DFT results

compound & space group & system & method & remark & result \\
\hline
Sb substituting for Si at the (101) twin boundary in MnP-type NiSi & - & substituting on the most open Si site, one solute atom per 1.01 nm² & r2SCAN & not checked against measurements & energy change on moving the solute from a substitutional site in bulk NiSi to the segregation site -0.76 eV \\
gas-phase dissociative electron attachment e⁻ + SnCl3(acac) → SnCl2(acac) + Cl⁻ & - & acac: acetylacetonato & B2GP-PLYP-D3(BJ)//ωB97X-D3(BJ) & not checked against measurements & minimum energy thermochemically required for the reaction at 0 K -0.06 eV \\
pseudomorphic ruthenium on palladium (110) & - & 1 monolayer & r2SCAN+rVV10 & the slab's magnetism may be an artefact & electron work function 4.36 eV; minimum interatomic distance between the first monolayer and substrate Pd 2.63 angstrom; Bader charge per atom in the first layer 0.24 e; abs(μ$_{spin}$) per atom (Hirshfeld, top layer) 2.40 Bohr magnetons; ε$_{d}$ − E$_{F}$ (top layer) -1.24 eV \\
[RuF(OH)$_{2}$(H$_{2}$O)$_{3}$](aq) & - & octahedral, doublet & ωB97M-V/SMD//B3LYP-D4 with no outer waters & - & HOMO level -8.524 eV; LUMO eigenvalue (state may have diffuse character) 0.446 eV; implicit solvation energy -200.3 kJ mol⁻¹; μ 5.38 D \\
wurtzite GaN & P63mc & F on N's site next to a vacancy of Ga, charge +1, spin 1, about Cs symmetry, nucleus: Ga with 4 N at 1.93 to 1.94 Å, 1.93 Å from the atom with the most spin, mean of 2 alike & r2SCAN on HSE06 geometries & the ground state is unsure & C$_{Q}$(⁶⁹Ga) 6.03 MHz; Voronoi atomic spin population ρ -0.002 electrons \\
nitrided SiO2 on Si(110) & - & Si atom (bonded to 3 O at 1.61 to 1.64 Å and 1 N at 1.74 Å; 4.3 Å into the amorphous SiO2 from the interface) in a stack & r2SCAN ΔSCF on HSE06 geometries & atoms' shifts narrowly missed their lab check; one small model of the interface; the frozen core made Si's shifts 12% too large in test molecules; includes this model's interface dipole & Si 2p BE shift (reference: mean Si⁰ peak position inside the Si layer) 3.71 eV \\
α-cristobalite SiO$_{2}$(101) with 4.9 Q³ silanols/nm² & - & N atom (in C10H26HfN3; bonded to 2 C and Hf; one of 2 alike) of the adsorbed product of the step O-Hf(NEt2)3* → O-Hf(NHEt)(NEt2)2* + CH2=CH2 (earlier: Hf(NEt2)4 binds at O-H and loses NEt2 as HNEt2), coverage 0.61 per nm² & r2SCAN ΔSCF on r2SCAN+rVV10 geometries & not checked against measurements; the product may have lower forms & core-level N 1s binding-energy shift (relative to N bonded to 2 C and Hf in gaseous Hf(NEt2)4) 0.19 eV; initial-state part of the N 1s shift (relative to N bonded to 2 C and Hf in gaseous Hf(NEt2)4) 0.64 eV; final-state (screening) part of the N 1s shift (relative to N bonded to 2 C and Hf in gaseous Hf(NEt2)4) -0.45 eV \\
the reaction CH3CHCHC* → CH3CCHC* + H* on Si-terminated HfSi(210) (axes b < c < a) & - & - & harmonic transition-state theory on r2SCAN+rVV10//rev-vdW-DF2 & the same calculation in rev-vdW-DF2 missed its lab check on barriers & log10(k$_{1}$/s⁻¹), forward step, T = 200 °C 2.5; log10(k$_{1}$/s⁻¹), forward step, T = 300 °C 4.4; log10(k$_{1}$/s⁻¹), forward step, T = 400 °C 5.6; log10(k$_{rev}$/s⁻¹) at 300 °C, per site at unit coverages 4.4 \\
gas-phase reaction SiCl3Br → SiCl2Br + Cl & - & - & ωB97M(2)//PBE0-D3(BJ) & - & enthalpy of bond dissociation at 298 K 452.5 kJ mol⁻¹ \\
CaPdSn & Pnma & r2SCAN structure, axes b < a < c & HSE06 + Boltzmann transport with a constant relaxation time & the same calculation in r2SCAN missed its lab check on Hall coefficients for a constant mean free path & initial slope dρ_H/dB of the ordinary Hall resistivity for B ∥ a at 295 K (negative if electron-like) 2.66 ×10⁻¹⁰ m³/C; ordinary R$_{H}$ (B ∥ b, B → 0, 295 K) -2.39 ×10⁻¹⁰ m³/C; low-field ordinary Hall coeff. (295 K, B ∥ c, n-type negative) -2.40 ×10⁻¹⁰ m³/C; low-field ordinary Hall constant at 295 K, averaged over field directions (positive if hole-like) -0.712 ×10⁻¹⁰ m³/C \\
gas-phase dissociation Bi(vinyl)2 → Bi(vinyl) + C2H3 & - & - & ωB97M-V//ωB97X-D3(BJ) & not checked against measurements & bond dissociation energy at 0 K 2.22 eV \\
diamond cubic Si & Fd-3m & Te on Si's site next to interstitial O, charge +1, Cs symmetry, local vibrational mode: the highest of 2, an asymmetric Si-O-Si stretch & r2SCAN & - & vibrational frequency in the harmonic approximation 1134 cm⁻¹; harmonic vibrational frequency (64-site supercell, single k-point) 1129 cm⁻¹; harmonic wavenumber after ¹⁶O → ¹⁸O isotopic substitution of the defect's oxygen 1083 cm⁻¹ \\